[r2SCAN+U] RbBiO2 [C2/c]: magnetic moment = 0.00 μB per atom
[PBE] Hf-Ni compound Hf2Ni7 [C2/m]: magnetic moment = 0.00 μB per atom
[r2SCAN+rVV10] ordered HfBr1.5Cl1.5 [Cm]: magnetic moment = 0.00 μB per atom
[r2SCAN+rVV10] cesium metaphosphate (CsPO3) [Pnma]: magnetic moment = 0.00 μB per atom
[PBE] chromium diboride (CrB2) [Fd-3m]: magnetic moment = 0.00 μB per atom
[r²SCAN] Ca2PtH4 (calcium platinum hydride) [I4/mmm]: magnetic moment = 0.00 μB per atom
[r²SCAN] Ti-Fe-Ga compound TiFe6Ga6 [Immm]: magnetic moment = 1.06 μB per atom
[r²SCAN] SrLu2ZnO5 (strontium lutetium zinc oxide) [Cmcm]: magnetic moment = 0.00 μB per atom
[r²SCAN] Li4Fe6O11 (lithium iron oxide) [P21]: magnetic moment = 0.00 μB per atom
[PBE] LiScAsH [P-6m2]: magnetic moment = 0.00 μB per atom
[r²SCAN] K2NaCrF6 (potassium sodium chromium fluoride) [Fm-3m]: magnetic moment = 0.00 μB per atom
[r2SCAN+U] RbFe2F7 (rubidium iron fluoride) [P4/mmm]: magnetic moment = 0.00 μB per atom
[r2SCAN+rVV10] NiNbSe3 (nickel niobium selenide) [C2/m] (remark: the magnetic order is undecided): magnetic moment = 0.09 μB per atom
[r2SCAN+U+rVV10] Rb2WI2Br4 [I4/mmm]: magnetic moment = 0.00 μB per atom
[PBE] Rb2RuF6 [P-3m1]: magnetic moment = 0.22 μB per atom
[r²SCAN] CsNaPbTe2 [I-4m2]: magnetic moment = 0.00 μB per atom
[PBE] CuPtO2 [Pmmm]: magnetic moment = 0.00 μB per atom
[r2SCAN+U] ordered Ba0.5Sr0.5CoO2 [I-4]: magnetic moment = 0.00 μB per atom
[r2SCAN+U] NaUOsO6 (sodium uranium osmium oxide) [P21]: magnetic moment = 0.00 μB per atom
[r²SCAN] LiCrSe2 (lithium chromium selenide) [Fd-3m]: magnetic moment = 0.75 μB per atom
[PBE] La3Au3Bi4 [I-43d]: magnetic moment = 0.00 μB per atom
[r²SCAN] Ni6Be3Si2 (nickel beryllium silicide) [R-3m]: magnetic moment = 0.00 μB per atom
[r²SCAN] SrRuRhAs2 [I-4m2]: magnetic moment = 0.00 μB per atom
[r2SCANh] chalcopyrite lithium aluminum telluride: magnetic moment = 0.00 μB per atom